Computed values

* Ta-Ru-Al compound TaRuAl (Cmcm): MACE-MPA-0 (machine-learned potential) E_form -0.45 eV atom⁻¹
* Sn2GeSi (C2/m): LAK (remark: doubtful: it includes the strain energy of another functional's geometry) E_form 0.15 eV atom⁻¹
* Rh2BaGeP (I4mm): PET-OMAD-S (machine-learned potential) E_form -0.92 eV atom⁻¹
* Zn3STe2 (P-3m1): PBEsol E_form -0.24 eV atom⁻¹
* In6AsP3Sb2 (P1): PBEsol E_form -0.14 eV atom⁻¹
* In3Sc2YTe4S2 (C2): r2SCAN E_form -1.22 eV atom⁻¹
* Rh-In compound Rh2In3 (P-3m1): HSE06 E_form -0.54 eV atom⁻¹
* Y-Rh-Au compound YRhAu2 (I4/mmm): PBEsol E_form -0.66 eV atom⁻¹
* Zr2HfSiC4 (P3m1): LDA (remark: doubtful: it includes the strain energy of another functional's geometry) E_form -0.08 eV atom⁻¹
* CsRb2Bi3Te2SSe3 (Cm): LDA (remark: doubtful: it includes the strain energy of another functional's geometry) E_form -0.71 eV atom⁻¹
* RhCaGeSi2 (I4mm): HSE06 E_form -0.65 eV atom⁻¹
* Ba2Se3S (P1): PBEsol E_form -1.43 eV atom⁻¹
* lutetium scandium selenide (LuScSe2) (R-3m): PET-MAD-S 1.6 (machine-learned potential) E_form -1.83 eV atom⁻¹
* MnN (manganese mononitride) (P-62m): r2SCAN E_form -0.21 eV atom⁻¹
* Pb2Sn2CGe3 (Pmm2): AM05 (remark: doubtful: it includes the strain energy of another functional's geometry) E_form 0.53 eV atom⁻¹
* magnesium lead tin telluride (MgPb3Sn2Te6) (C2/m): HSE06 E_form -0.47 eV atom⁻¹
* Nb4CN3 (Pm): LDA E_form -1.20 eV atom⁻¹
* Rb2SeF6 (Fm-3m): r2SCAN E_form -2.40 eV atom⁻¹
* Nb-V-Pt compound Nb6VPt (Pm-3): vdW-DF-cx E_form -0.19 eV atom⁻¹
* Ga2MgGeO6 (R3): WC E_form -2.06 eV atom⁻¹
* Ti2TaSi6 (C222): r2SCAN E_form -0.51 eV atom⁻¹
* Pb2HfGeO8 (Immm): r2SCAN E_form -1.80 eV atom⁻¹
* Ni-Pd-Ag compound Ni5Pd3Ag2 (C2): HSE06 (remark: doubtful: the cell isn't fully relaxed) E_form -0.11 eV atom⁻¹
* Y2Pd2PBiO2 (P4mm): HSE06 E_form -1.92 eV atom⁻¹